Simulation summary

r2SCAN meta-GGA gives ScRhH4 (space group P4/mmm) a crystal density of 5.43 g/cm³, an energy relative to competing phases of 139 meV atom⁻¹ and an electronic density of states at the Fermi level N(E_F) of 0.15 per eV per atom.
r2SCAN meta-GGA predicts that Br₅Ga₂HSr (space group P2₁2₁2₁, No. 19) has a crystal density of 3.70 g/cm³, an energy relative to competing phases of 33 meV atom⁻¹ and a cohesion energy of 3.04 eV atom⁻¹.
r2SCAN+rVV10 gives Br₂OW (space group C2/m, No. 12) a formation enthalpy of -1.17 eV atom⁻¹. Experiment gives Br2OW (phase not stated) a formation enthalpy of -557.3 kJ/mol, or -1.444 eV/atom (single crystal).
DFT (PBEsol) gives LiLuHg2 (space group Fm-3m) an ω_log of 5.4 meV, a defect-free London length λ_L of 41 nm, a clean-limit coherence length of 300 nm, a superconducting gap variation over the Fermi surface of 31 % and a λ × mean-squared phonon energy of 90 meV².
r2SCAN+rVV10 gives Nb₅Se₄ (space group I4/m, No. 87) an energy width of the hyperbolic regime of 0.00 eV, a chroma √(a*² + b*²) of 2, a lightness L* of 76, a red–green coordinate a* of 1, a CIELAB b* of 1 and a minimum plasma energy over polarizations of 2.86 eV.
r2SCAN+rVV10 predicts that AgB₄Li₂Sc (space group P-6m2, No. 187) has a V/N of 11.1 Å^3/atom.
HSE06 hybrid DFT gives CuGeP₃Si (space group Cc, No. 9) a computed band gap of 0.79 eV.
linear response in PBEsol predicts that In₃Te₂Tl (space group P3m1, No. 156) has an electron-phonon coupling parameter λ_el-ph of 0.68.
r2SCAN meta-GGA gives SmSI-type hafnium chloronitride an optical dielectric constant of 4.85.
r2SCAN meta-GGA gives KN₃Ni₃Sr₂ (space group Pmmm, No. 47) a V/N of 17.9 Å^3/atom.
r2SCAN+U gives Li₃O₄U (space group I4/mmm, No. 139) a crystal density of 6.40 g/cm³ and an energy relative to competing phases of -37 meV atom⁻¹.
DFT (PBE) gives Li2MgIrGe (space group R3m) a formation enthalpy of -0.40 eV atom⁻¹.
r2SCAN+rVV10 predicts that CuNSc₃ (space group Pm-3m, No. 221) has a V/N of 16.5 Å^3/atom.
HSE06 hybrid DFT predicts that CeLa₂O₅ (space group R-3m, No. 166) has a computed band gap of 3.59 eV.
r2SCAN meta-GGA gives ThTeO5 (space group Immm) a crystal density of 6.99 g/cm³, an energy relative to competing phases of 50 meV atom⁻¹ and a cohesion energy of 5.52 eV atom⁻¹.
r2SCAN meta-GGA gives β-tantalum oxide nitride an ε_s of 25.2.